Simulation summary

Calculations on hexagonal Ge₂Sb₂Te₄Se with r2SCAN+D4 yield a total magnetic moment per atom of 0.00 μB/atom.